First-principles data

orthorhombic GaTeCl (space group Pnnm), holes in the valence band
functional: HSE06 + spin-orbit coupling
Seebeck coefficient at 600 K (doping 1e+18 per cm³): 548 μV/K
Seebeck coefficient at 600 K (doping 1e+19 per cm³): 352 μV/K
Seebeck coefficient at 600 K (doping 1e+20 per cm³): 173 μV/K
Seebeck coefficient at 600 K (doping 1e+21 per cm³): 67 μV/K